Simulation summary

We ran WC on the (100) surface of WAs2 (C2/m) (8.0 Å film) and found that its N(E) within ~0.2 eV of E<sub>F</sub> is 0.688 states/eV per atom. We ran DFT-PBE on GeSb<sub>2</sub>Se<sub>2</sub>Te<sub>2</sub> (R-3m) (remark: doubtful) and found that its N(E) within ~0.2 eV of E<sub>F</sub> is 0.108 states/eV per atom. We ran DFT-PBEsol on Zn<sub>2</sub>PdPt(001) (Cmcm) (t<sub>film</sub> = 8.1 Å) (remark: doubtful) and found that its N(E) within ~0.2 eV of E<sub>F</sub> is 0.399 states/eV per atom. We ran DFT-PBEsol on bcc elemental potassium(111) (t<sub>film</sub> = 12.0 Å) (remark: doubtful) and found that its N(E) within ~0.2 eV of E<sub>F</sub> is 0.879 states/eV per atom. We ran DFT-PBE on VS (Pnma) and found that its N(E) within ~0.2 eV of E<sub>F</sub> is 0.946 states/eV per atom. When MgBC(11-20) (P-6m2) (t<sub>film</sub> = 7.1 Å) is calculated with DFT-PBEsol, the N(E) within ~0.2 eV of E<sub>F</sub> is 0.203 states/eV per atom. We ran DFT (LDA) on the (11-20) surface of rhombohedral Bi (R-3m) (13.7 Å film) and found that its N(E) within ~0.2 eV of E<sub>F</sub> is 0.321 states/eV per atom. We ran rSCAN on GeSiCSn (R3m) and found that its N(E) within ~0.2 eV of E<sub>F</sub> is 0.029 states/eV per atom. We ran DFT (r2SCAN) on elemental cadmium(001) (I4/mmm) (t<sub>film</sub> = 10.1 Å) (remark: doubtful) and found that its N(E) within ~0.2 eV of E<sub>F</sub> is 0.485 states/eV per atom. When Ag2SnTe3 (Imm2) is calculated with DFT-PBEsol, the N(E) within ~0.2 eV of E<sub>F</sub> is 0.154 states/eV per atom. We ran DFT (r2SCAN) on the (010) surface of Ta2Nb2CN3 (C2/m) (6.0 Å film) and found that its N(E) within ~0.2 eV of E<sub>F</sub> is 0.502 states/eV per atom. When the (11-20) surface of Li2Pt (P6/mmm) (10.4 Å film) is calculated with DFT-PBE, the N(E) within ~0.2 eV of E<sub>F</sub> is 0.258 states/eV per atom.